formula	space group	system	theory	remark	result
VN	P-6m2	Ru migration by the vacancy mechanism, on V's site, paired with a vacancy of V	RPBE on r2SCAN geometries	not checked against measurements; activation energies built on it missed their lab check	Em along [001] 2.72 eV; upper bound on the migration barrier for three-dimensional diffusion 3.18 eV; energy of the highest solute–vacancy exchange transition state above the lowest-energy solute–vacancy pair 1.19 eV
rhombohedral AlF3	-	Y_Al center	DD-RSH-CAM	the host's gap may be too wide	(+1/0) donor level above the valence band 3.38 eV; (+1/0) donor level below the conduction band 12.14 eV
aqueous cleavage of the Si-O bond of Si(OPO(OH)2)(OSiH3)2-OSiH3 (a cluster model of SiO2) by HF2⁻	-	with 3 extra explicit water molecules and 1 M etchant, via an associative route	ωB97M-V/SMD//B3LYP-D4	this method missed its lab check	electronic energy change from the isolated reactants to the product complex -86.4 kJ/mol
dehydrated surface of amorphous SiO2 bearing strained, exposed Si centers and 1.4 free OH groups per square nanometer	-	reaction O-H* + HfCl4 → O-HfCl3* + HCl at a full inhibitor layer of aniline (bound by aniline → C6H6N* + H*; 1.4 per nm²), 1.45 nm² supercell	rev-vdW-DF2//r2SCAN+rVV10	not checked against measurements; one patch of a glass that a learned potential made; the slab has a lower form	apparent activation energy relative to the separated reactants -0.35 eV; surface reaction barrier starting from the adsorbed state 0.55 eV; inhibitor-induced shift in transition-state energy (inhibited minus uninhibited surface, each at its best site) -0.14 eV; reaction energy to the adsorbed products, relative to the separated reactants -0.80 eV; ΔEr for non-interacting reactants going to non-interacting products -0.37 eV